First-principles data

According to RPBE on rescaled r2SCAN geometries, the bound C–vacancy pair, with the vacancy on the N site, in hexagonal TaN (tantalum(III) nitride) (space group P6̄2m) (remark: not checked against measurements; the lowest interstitial has a host atom off its site, which may take a high barrier to reach; in the undisturbed crystal it would dissolve less, bind to vacancies much more strongly and perhaps move faster) has a log10 of the vacancy concentration per host atom required to trap 50% of the C at 100 °C of -53.9, a log10 of the vacancy concentration per host atom required to trap 50% of the C at 400 °C of -29.6 and a log10 of the vacancy concentration per host atom required to trap 50% of the C at 800 °C of -18.3.

At the r²SCAN level, the bound C–vacancy pair, with the vacancy on the O site, in tetragonal RuO₂ (ruthenia) (space group P4₂/mnm) (remark: not checked against measurements; run without spin, though r2SCAN would give the crystal moments) shows a log10 of the vacancy concentration per host atom required to trap 50% of the C at 100 °C of -36.5, a log10 of the vacancy concentration per host atom required to trap 50% of the C at 400 °C of -20.5 and a log10 of the vacancy concentration per host atom required to trap 50% of the C at 800 °C of -13.0.